First-principles data

When F⁺ fragment ion production via e⁻ + RhF2 → RhF + F⁺ + 2e⁻ in the gas phase is calculated with ωB97M-V//ωB97X-D3(BJ) (remark: not checked against measurements), the thermodynamic threshold (T = 0 K) is 21.74 eV. When Sc dissolved interstitially in a-SiCN:H with 39% H (EF = Eg/2 above the VBM) is calculated with HSE06 on r²SCAN geometries (remark: not checked against measurements; the glass is a bond-switching model), the equilibrium charge state is 1 e. When a Cl atom (in ClMoO2; bonded to Mo) of reacted MoO2Cl2 (split into ClMoO2 (on Ge and Si) and Cl (on Si)) on clean, dimerized Si0.5Ge0.5(100) with p(2x2) dimer buckling (adsorbed at a surface density of 0.82 × 10¹⁴ per cm²) is calculated with r²SCAN ΔSCF on r²SCAN+rVV10 geometries (remark: not checked against measurements; one random arrangement of the alloy; other products may be lower; less sure, as electrons probably drifted into a level that the hole pulls down), the Cl 2p3/2 core-level shift (CLS) from the line of Cl bound to Mo in gas-phase MoO2Cl2 is -2.54 eV and the final-state relaxation contribution to the Cl 2p3/2 chemical shift from chlorine bonded to molybdenum in the free MoO2Cl2 molecule is -2.30 eV. When the reaction MoO2F2* + Zn* → MoO2F* + ZnF* on Mo(110) is calculated with r²SCAN+rVV10//rev-vdW-DF2 (remark: this method puts whole depositions too far uphill), the ΔEr (each adsorbed species calculated separately) is 0.02 eV. We ran PBEsol on HSE06 geometries on Au at a substitutional site (Au_Si) in diamond cubic Si (charge +1, spin 1, about Cs symmetry, nucleus: Si with 3 Si at 2.33 to 2.38 Å and 1 Au at 2.44 Å, 2.44 Å from the atom with the most spin, mean of 2 alike) (remark: the ground state is unsure) and found that its N↑ − N↓ in the atom's Voronoi cell is 0.173 electrons. When the gas-phase reaction SiMe2Cl2 + NH3 → SiMe2Cl(NH2) + HCl is calculated with r²SCAN-D4//PBE0-D3(BJ) (remark: not checked against measurements; the saddle lies below the separated products; the barrier from the reactants' complex may be much higher), the enthalpy of activation, ΔH‡, at T = 298 K for a single step, with separated reactants as the zero of enthalpy is 37.6 kJ/mol. We ran ωB97M-V//PBE0-D3(BJ) on the gas-phase reaction GaMe3(NH2Me) → GaMe3 + MeNH2 (remark: this method missed its lab check) and found that its bond dissociation enthalpy, ΔH_298 is 77.5 kJ/mol, its ΔG (298 K, 1 bar) is 30 kJ/mol, its ΔG (500 K, 1 bar) is -1 kJ/mol and its ΔG (700 K, 1 bar) is -32 kJ/mol. When an O atom (bonded to 1 Ga and 2 Zn; 2.82 Å from the defect) at an O vacancy (charge 0; the missing O was bonded to 3 Ga; nearest metals Ga at 1.4 Å, Ga at 1.7 Å, Ga at 2.1 Å, Ga at 3.5 Å and Ga at 3.5 Å) in amorphous oxide with a metal composition of In:Ga:Zn = 1:3:2 is calculated with DFT-r2SCAN (remark: not checked against measurements; a learned potential made the glass; with the core hole its sign may differ), the O 1s binding energy shift in the initial-state approximation, relative to the O mean in the pristine film is -0.80 eV and the initial-state chemical shift of the O 1s XPS binding energy from the same atom's defect-free value is -0.08 eV.